crystal  space group  case  theory  remark  substitutional energy [eV]
Li2BaCaP2  #164  Cs at the Ba position, substitution level 1/4  vdW-DF3-opt1  -  2.32
Ca4Al3Si  #25  Zn at the Si position, substitution level 1/4  DFT-HSE06  -  0.76
Hf3Zr2TiN6  #164  O at the N position (site 2 of 3), substitution level 1/24  SevenNet-l3i5 (machine-learned potential)  -  -1.08
Mg2HfIn  #123  Ge at the In position, substitution level 1/8  N12  -  -0.49
NbRu2Al  Fm-3m  Mo substituting for Al, 1 in 8  DFT-r2SCAN  -  3.41
MgZnGaAl2  #107  Hg at the Al position, substitution level 1/10  AM05  doubtful: it includes the strain energy of another functional's geometry  0.21
HfNiAl5  #123  Sc at the Hf position, substitution level 1/4  r2SCAN-L  doubtful: it includes the strain energy of another functional's geometry  -0.47
Ta2Si  #140  W at the Si position, substitution level 1/8  DFT-HSE06  -  3.45